At the r2SCAN meta-GGA level, the (001) face of Ir₅Rh₄ in I4/mmm (3.8 Å thick film) shows a density of states within about 0.2 eV of the Fermi level of 1.717 states/eV per atom.
According to HSE06 hybrid DFT, the (101̄0) face of WCoGe in P6̄2m (15.6 Å thick film) has a density of states within about 0.2 eV of the Fermi level of 0.299 states/eV per atom, a spin polarisation near the Fermi level of 13.90 % and a largest spin moment on one atom of 1.886 μB.
At the r2SCAN meta-GGA level, Ir substituting for Co in fluorite-type CoSi2 in Fm-3m (1 in 8) shows a lattice constant a of 5.361 Å, a mean distance from the doped site to its 8 nearest neighbours of 2.428 Å and a change in volume per atom of 2.619 %.
According to HSE06 hybrid DFT, a Sn_Ga center in Nb₁₀Ga₆C in P3̄1m (site fraction 1/12) has a substitution energy of 0.5 eV.
According to DFT (PBEsol), an Al_Co center in Fe₆CoPt in Pmmm (site fraction 1/4) has a density of states within about 0.4 eV of the Fermi level of 0.838 states/eV per atom, a spin polarisation near the Fermi level of -40.33 % and a largest spin moment on one atom of 2.766 μB.
At the r2SCAN-L level, InAlGa₃BP₆ in Cm (remark: doubtful: it includes the strain energy of another functional's geometry) shows an energy of mixing from InGa4BP6 and InAl4BP6 in the Cm structure of -0.846 meV/atom.
According to r2SCAN meta-GGA, a neutral Ga vacancy (next to 1 In and 3 Te) in a sheet of In2GaTeSe2 (36-atom cell) has a height between the outermost atoms of 5.628 Å, a mean outward shift of the defect site's first shell of neighbours of -0.448 Å and a largest shift of a host atom of 0.783 Å.
At the r2SCAN+rVV10 level, the (111) face of VPd₃ in Pm3̄m (8.9 Å thick film) shows a magnetic moment of 0.4 μB per atom.
According to HSE06 hybrid DFT, PtNi₂Ag₃O₆ in C2/m (remark: doubtful: it includes the strain energy of another functional's geometry) has a formation energy of -0.7 eV per atom.
At the optPBE-vdW level, a Mn_Cu center in TiPt₂Cu in P4/mmm (site fraction 1/8) shows a density of states within about 0.4 eV of the Fermi level of 0.551 states/eV per atom, a spin polarisation near the Fermi level of -13.35 %, a net spin moment of the cell of 4.122 μB and a largest spin moment on one atom of 3.688 μB.
At the BEEF-vdW level, the (100) surface of Bi2O2Se in C2/c (12.4 Å film) shows an ionization energy of 4.7 eV. Measurements on Bi2O2Se (I4/mmm) find an ionisation energy of 5.1 eV (n-type, valence band level).
At the r2SCAN meta-GGA level, Ag₂HgGeS₂Te₂ in Fmm2 shows a lattice constant a of 8.446 Å, a lattice constant b of 8.779 Å and a lattice constant c of 11.95 Å.
At the HSE06 hybrid DFT level, B₂₄AuSi₇ in P1 (middle pair) shows a theoretical widest gap near the Fermi level of 0.397 eV and a theoretical gap between filled and empty levels of 0.397 eV.
At the HSE06 hybrid DFT level, O substituting for N (site 3 of 3) in Ti2HfCN2 in P-3m1 (1 in 16) shows a density of states within about 0.4 eV of the Fermi level of 0.273 states/eV per atom.
According to r2SCAN meta-GGA, Si substituting for Bi in AuBiOS in Cmme (1 in 8) has a density of states within about 0.4 eV of the Fermi level of 0.108 states/eV per atom.
At the r2SCAN meta-GGA level, a Zn_Ag center (site 3 of 4) in Ag₇Al in Pmmm (site fraction 1/28) (remark: doubtful) shows a substitution energy of 0.0 eV.
At the DFT (PBEsol) level, U₃Ru₂RhSn₃ in P6̄ shows a volume of 20 Å³ per atom.
At the r2SCAN meta-GGA level, a neutral Bᵢ center in La₂Ir₃CuP₄ in P4̄m2 (relative to the pure elements, supercell of 30 atoms) shows a formation energy of 1.2 eV.
According to MACE-MPA-0 (machine-learned potential), the (110) face of TiNb₃ in Fm3̄m (18.4 Å thick film) has a surface energy of 1.9 J/m².
At the DFT (PBEsol) level, the (001) face of La₆ZnGa₅ in Immm (7.9 Å thick film) shows a work function of 3.4 eV.
At the HSE06 hybrid DFT level, the (100) face of SrMg₂PtIn in I4mm (13.1 Å thick film) shows a theoretical band gap of 0.0 eV.
According to r2SCAN+SOC, the (100) face of Pt₃Cu₄ in C2/m (10.4 Å thick film) (remark: doubtful: it includes the strain energy of another functional's geometry) has a surface energy of 1.8 J/m².
At the PET-OMat-S+D3(BJ) (machine-learned potential) level, a neutral V_Zn center (site 3 of 4) in Zn₇Se₆Te in Imm2 (relative to the pure elements, supercell of 28 atoms) shows a formation energy of 2.2 eV.
At the DFT (PBEsol) level, NdY₃S₆ in P2₁/m shows a shortest distance between two atoms of 2.638 Å.
According to SOGGA, Ir3Cu in P4/mmm has a density of states within about 0.4 eV of the Fermi level of 0.793 states/eV per atom, a shear modulus (Hill average) of 175.1 GPa, a Young's modulus (Hill average) of 444.5 GPa, an elastic constant C11 of 627.6 GPa, an elastic constant C12 of 155.3 GPa and an elastic constant C13 of 240.3 GPa.
According to DFT (PBEsol), ScZrP₂ in P4/mmm has a theoretical band gap of 0.0 eV.
According to r2SCAN meta-GGA, the (100) surface of V2GeO6 in C2/m (20.6 Å film) has a work function of 6.2 eV.
At the BEEF-vdW level, Ir₄Ag₂Rh in Cmcm (remark: doubtful: it includes the strain energy of another functional's geometry) shows a formation energy of 0.3 eV per atom.
According to r2SCAN meta-GGA, the (100) surface of HfZr5N5 in C2/m (9.6 Å film) has a surface energy of 2.9 J/m².
According to r2SCAN meta-GGA, PtNi₃Cu₂Al₄ in P3m1 has a lattice constant a of 4.012 Å and a lattice constant c of 9.825 Å.
According to HSE06 hybrid DFT, a Fe_In center (site 4 of 4) in In₆NP₅ in Pmm2 (site fraction 1/12) (remark: doubtful: it includes the strain energy of another functional's geometry) has a substitution energy of 0.9 eV.
According to rVV10, Bi₂S₂Se in R3̄m (remark: without LO-TO splitting) has a highest zone-center phonon of 241 cm⁻¹.